Calculated properties

r2SCAN run on Zr2NbGa2 (P4/mbm) finished: occupation n_4d per Zr atom = 3.0, occupied Zr 4d band center relative to the Fermi level = -1.53 eV, occupation n_4d per Nb atom = 4.1, occupied Nb 4d band center relative to the Fermi level = -1.31 eV, occupation n_4s per Ga atom = 1.1, occupied Ga 4s band center relative to the Fermi level = -6.54 eV
r2SCAN run on Gd(CN2)Cl (P2_1/m) finished: volume per atom = 15 Å^3/atom
r2SCAN run on BaPu(AsO4)2 (C2/m) finished: volume per atom = 17 Å^3/atom
r2SCAN run on Ta2Fe3Ru (P6_3/mmc) finished: enthalpy of formation = -0.1 eV atom⁻¹
r2SCAN+rVV10 run on C5H8N10 (P2_1) finished: effective mass of electrons = 18.00 m0
r2SCAN+rVV10 run on K3CeNp2S6 (C2/m), 237Np Mössbauer spectrum finished: Np Mössbauer isomer shift with respect to NpAl2 = 21 mm/s
r2SCAN run on CaYNi2As2 (P-3m1) finished: reflection dip wavelength λ_dip = 620 nm, reflectance at the local minimum of the reflection spectrum = 38 %
r2SCAN run on Ba2Pd6GaAs (R-3m) finished: plasma energy ħω_p = 0.91 eV, r.m.s. Fermi speed = 2.35 ×10⁵ m/s, bulk resistivity × electron mean free path = 175 ×10⁻¹⁶ Ω m², minimum plasma energy ħω_p = 0.76 eV, maximum Drude plasma frequency = 0.98 eV, electrical resistivity times electron mean free path (ρ·λ) for transport along the best axis = 159 ×10⁻¹⁶ Ω m²
r2SCAN run on Ag6Ga2Al3 (R-3m) finished: distance between the nearest silver and aluminum atoms = 2.77 angstrom, distance between the nearest silver and gallium atoms = 2.81 angstrom
r2SCAN run on HfNi12Zn2Ga (P4/mmm) finished: enthalpy of formation = -0.2 eV atom⁻¹
r2SCAN run on zircon-type holmium vanadate (remark: 4f levels left out) finished: ΔE_hull = 0.0 meV atom⁻¹, density ρ = 5.92 g/cm^3
r2SCAN+rVV10 run on Rb3BaCe2S6 (C2/m) finished: Ba 5d contribution to N(E_F) in states per eV per Ba atom = 0.014, Ce 5d contribution to N(E_F) in states per eV per Ce atom = 0.003, Ce 4f contribution to N(E_F) in states per eV per Ce atom = 5.41, S 3p contribution to N(E_F) in states per eV per S atom = 0.006